DFT results

Formula & Symmetry & System & Method & Remark & Ballistic conductance per unit width [G₀/nm] & Specific ballistic conductance G_b/A [×10¹⁵ S/m²] & Bulk-normalized ballistic conductance per area & Bulk-normalized conductivity (CRTA, same τ as bulk) \\
\hline
Pt2Si (diplatinum silicide) & No. 139 & freestanding 3.08-nm-thick (001)-oriented thin film, 21 atomic layers, both faces Si-terminated, 300 K, current along [010] & PBEsol + non-self-consistent spin-orbit coupling on rescaled r²SCAN geometries & not checked against measurements & 13.4 & 0.337 & 0.702 & 0.477 \\